* Ba1 Sb1 (No. 187), temperature: 300 K: r2SCAN+rVV10 phonon frequency at which cumulative κ_lat reaches 50% of the total 40 cm⁻¹, phonon frequency at which cumulative κ_lat reaches 90% of the total 84 cm⁻¹
* As1 Ba6 P3 (No. 146), temperature: 300 K: r2SCAN+rVV10 phonon frequency at which cumulative κ_lat reaches 50% of the total 25 cm⁻¹, phonon frequency at which cumulative κ_lat reaches 90% of the total 88 cm⁻¹
* In2 Te5 (No. 87), temperature: 300 K: r2SCAN+rVV10 phonon frequency at which cumulative κ_lat reaches 50% of the total 28 cm⁻¹, phonon frequency at which cumulative κ_lat reaches 90% of the total 65 cm⁻¹
* As1 O5 Sb1 (No. 15), temperature: 600 K: DFT-r2SCAN phonon frequency at which cumulative κ_lat reaches 50% of the total 63 cm⁻¹, phonon frequency at which cumulative κ_lat reaches 90% of the total 194 cm⁻¹
* As2 Sr3 (No. 164), temperature: 300 K: r2SCAN+rVV10 phonon frequency at which cumulative κ_lat reaches 50% of the total 44 cm⁻¹, phonon frequency at which cumulative κ_lat reaches 90% of the total 120 cm⁻¹
* F4 Ti1 (No. 15), temperature: 300 K: r2SCAN+rVV10 phonon frequency at which cumulative κ_lat reaches 50% of the total 54 cm⁻¹, phonon frequency at which cumulative κ_lat reaches 90% of the total 348 cm⁻¹
* Ag2ZnSnS4 (I-42m), at 300 K: DFT-r2SCAN phonon frequency at which cumulative κ_lat reaches 50% of the total 52 cm⁻¹, phonon frequency at which cumulative κ_lat reaches 90% of the total 134 cm⁻¹
* NbNi3 (Pmmn), at 300 K: DFT-r2SCAN phonon frequency at which cumulative κ_lat reaches 50% of the total 124 cm⁻¹, phonon frequency at which cumulative κ_lat reaches 90% of the total 210 cm⁻¹
* Sr4Zr4O11 (P1), at 300 K: DFT-r2SCAN phonon frequency at which cumulative κ_lat reaches 50% of the total 53 cm⁻¹, phonon frequency at which cumulative κ_lat reaches 90% of the total 269 cm⁻¹
* Co3 O8 V2 (No. 36), temperature: 300 K: r2SCAN+U phonon frequency at which cumulative κ_lat reaches 50% of the total 66 cm⁻¹, phonon frequency at which cumulative κ_lat reaches 90% of the total 141 cm⁻¹
* AgMgNiF6 (C2/c), at 300 K: r2SCAN+U phonon frequency at which cumulative κ_lat reaches 50% of the total 63 cm⁻¹, phonon frequency at which cumulative κ_lat reaches 90% of the total 169 cm⁻¹
* Ca3 Co1 O6 Sc1 (No. 167), temperature: 600 K: r2SCAN+U phonon frequency at which cumulative κ_lat reaches 50% of the total 116 cm⁻¹, phonon frequency at which cumulative κ_lat reaches 90% of the total 350 cm⁻¹